Computed values

According to r²SCAN, a neutral titanium-on-antimony antisite in A15 Ti3Sb (cell size N_atoms = 32) has a mean outward shift of the defect site's first shell of neighbours of -0.082 Å and a largest shift of a host atom of 0.092 Å.

According to PBE+D3(BJ), a neutral bismuth-on-selenium antisite (site 2 of 3) in bismuth selenide (Pnma, no. 62) (cell size N_atoms = 40) has a mean outward shift of the defect site's first shell of neighbours of 0.111 Å and a largest shift of a host atom of 0.164 Å.

According to PBEsol, a neutral sulfur vacancy in CoNi2S4 (I41/amd, no. 141) (cell size N_atoms = 28) has a mean outward shift of the defect site's first shell of neighbours of 0.105 Å and a largest shift of a host atom of 0.229 Å.

According to r²SCAN, a neutral Ti vacancy in TiTaRe2 (Fm-3m) (32-atom cell) has a mean outward shift of the defect site's first shell of neighbours of -0.005 Å and a largest shift of a host atom of 0.029 Å.

According to r²SCAN, a neutral scandium vacancy in L12 scandium trialuminide (Pm-3m, no. 221) (cell size N_atoms = 32) has a mean outward shift of the defect site's first shell of neighbours of -0.067 Å and a largest shift of a host atom of 0.067 Å.

According to r²SCAN, a neutral Ni vacancy in D019 ZrNi3 (P63/mmc) (24-atom cell) has a mean outward shift of the defect site's first shell of neighbours of -0.006 Å and a largest shift of a host atom of 0.084 Å.

At the PBE level, a neutral lead vacancy in BaPbSSe (R3m, no. 160) (cell size N_atoms = 28) shows a mean outward shift of the defect site's first shell of neighbours of 0.225 Å and a largest shift of a host atom of 0.277 Å.

At the PBEsol level, a neutral As vacancy in rock-salt ScAs (Fm-3m) (32-atom cell) shows a mean outward shift of the defect site's first shell of neighbours of 0.057 Å and a largest shift of a host atom of 0.057 Å.

According to PBEsol, a neutral copper vacancy in CuInSSe (Pmm2, no. 25) (cell size N_atoms = 32) has a mean outward shift of the defect site's first shell of neighbours of -0.067 Å and a largest shift of a host atom of 0.147 Å.

At the r²SCAN level, a neutral aluminum vacancy in Hf6Al2CN (C2/m, no. 12) (cell size N_atoms = 30) shows a mean outward shift of the defect site's first shell of neighbours of -0.022 Å and a largest shift of a host atom of 0.077 Å.

At the PBEsol level, a neutral molybdenum-on-silicon antisite (next to 3 Mo, 5 Si and 2 W) in W2MoSi6 (Fmmm, no. 69) (cell size N_atoms = 27) shows a mean outward shift of the defect site's first shell of neighbours of 0.018 Å and a largest shift of a host atom of 0.042 Å.

According to PBEsol, a neutral N vacancy (site 1 of 5) in Al6N5P (P3m1) (36-atom cell) has a mean outward shift of the defect site's first shell of neighbours of 0.001 Å and a largest shift of a host atom of 0.048 Å.

At the PBE level, a neutral germanium vacancy in ordered Sn0.75Ge0.25 (P-4m2, no. 115) ((001)-oriented, in-plane biaxial strain of -1.6%, supercell size 32 atoms) shows a mean outward shift of the defect site's first shell of neighbours of -0.508 Å and a largest shift of a host atom of 0.528 Å.

According to PBEsol, a neutral zinc vacancy in ordered Mg0.75Zn0.25O (R-3m, no. 166) (cell size N_atoms = 32) has a mean outward shift of the defect site's first shell of neighbours of 0.078 Å and a largest shift of a host atom of 0.097 Å.

At the PBEsol level, a neutral silver vacancy in Au3Ag (C2/m, no. 12) (cell size N_atoms = 36) shows a mean outward shift of the defect site's first shell of neighbours of -0.042 Å and a largest shift of a host atom of 0.063 Å.

At the PBE level, a neutral zinc vacancy (site 1 of 2) in MgCd2Zn3O6 (C2, no. 5) (cell size N_atoms = 36) shows a mean outward shift of the defect site's first shell of neighbours of 0.367 Å and a largest shift of a host atom of 0.408 Å.

At the PBE level, a neutral arsenic vacancy (site 2 of 3) in ordered Ga0.25Al0.75P0.25As0.75 (R3m, no. 160) (cell size N_atoms = 32) shows a mean outward shift of the defect site's first shell of neighbours of -0.178 Å and a largest shift of a host atom of 0.363 Å.

At the PBEsol level, a neutral In-on-Ga antisite in InGaAs2 (P3m1) (36-atom cell) shows a mean outward shift of the defect site's first shell of neighbours of 0.122 Å and a largest shift of a host atom of 0.123 Å.

According to PBEsol, a neutral zirconium-on-titanium antisite in ordered Zr0.5Ti0.5H (Pmmm, no. 47) (cell size N_atoms = 32) has a mean outward shift of the defect site's first shell of neighbours of 0.118 Å and a largest shift of a host atom of 0.121 Å.

According to r²SCAN, a neutral Sc vacancy (site 3 of 3) in YSc3AlN5 (Cm) (50-atom cell) has a mean outward shift of the defect site's first shell of neighbours of 0.155 Å and a largest shift of a host atom of 0.231 Å.

At the PBEsol level, a neutral silicon-on-germanium antisite in ordered Sn0.5Ge0.25Si0.25O2 (P2/m, no. 10) (cell size N_atoms = 48) shows a mean outward shift of the defect site's first shell of neighbours of -0.080 Å and a largest shift of a host atom of 0.090 Å.

At the r²SCAN level, a neutral nitrogen vacancy in w-indium nitride (cell size N_atoms = 36) shows a mean outward shift of the defect site's first shell of neighbours of -0.048 Å and a largest shift of a host atom of 0.049 Å.

According to r²SCAN, a neutral silver vacancy (next to 12 Ag) in Ag3In (P-3m1, no. 164) (cell size N_atoms = 36) has a mean outward shift of the defect site's first shell of neighbours of -0.035 Å and a largest shift of a host atom of 0.066 Å.

According to PBE, a neutral sulfur vacancy (site 5 of 5) in Zn6S5Se (P3m1, no. 156) (cell size N_atoms = 36) has a mean outward shift of the defect site's first shell of neighbours of -0.233 Å and a largest shift of a host atom of 0.534 Å.

According to PBE+D3(BJ), a neutral S-on-Sn antisite in TiSnS4 (P-3m1) (under -1.2% of biaxial strain in the (0001) plane, 24-atom cell) has a mean outward shift of the defect site's first shell of neighbours of -0.106 Å and a largest shift of a host atom of 0.108 Å.

At the PBEsol level, a neutral nitrogen vacancy (site 2 of 6) in ScIn3Al2N6 (P3m1, no. 156) (cell size N_atoms = 36) shows a mean outward shift of the defect site's first shell of neighbours of -0.059 Å and a largest shift of a host atom of 0.210 Å.

At the PBEsol level, a neutral Ti vacancy in TiVRuC (P-3m1) (32-atom cell) shows a mean outward shift of the defect site's first shell of neighbours of 0.022 Å and a largest shift of a host atom of 0.116 Å.

According to rev-vdW-DF2, a neutral antimony-on-tellurium antisite (3-fold site) in SnSb2S2Te2 (R3m, no. 160) (cell size N_atoms = 28) has a mean outward shift of the defect site's first shell of neighbours of -0.137 Å and a largest shift of a host atom of 0.158 Å.

At the PBEsol level, a neutral tungsten vacancy in cubic sodium tungstate (cell size N_atoms = 56) shows a mean outward shift of the defect site's first shell of neighbours of -0.501 Å and a largest shift of a host atom of 0.501 Å.

According to PBE, a neutral nitrogen vacancy in chromium nitride (I4/mmm, no. 139) (cell size N_atoms = 32) has a mean outward shift of the defect site's first shell of neighbours of 0.007 Å and a largest shift of a host atom of 0.018 Å.

At the rev-vdW-DF2 level, a neutral selenium vacancy in ordered W0.5Mo0.5SeTe (P-6m2, no. 187) (cell size N_atoms = 24) shows a mean outward shift of the defect site's first shell of neighbours of -0.022 Å and a largest shift of a host atom of 0.042 Å.

According to PBEsol, a neutral yttrium-on-scandium antisite (site 2 of 2) in Y2Sc3N5 (C2/m, no. 12) (cell size N_atoms = 30) has a mean outward shift of the defect site's first shell of neighbours of 0.066 Å and a largest shift of a host atom of 0.067 Å.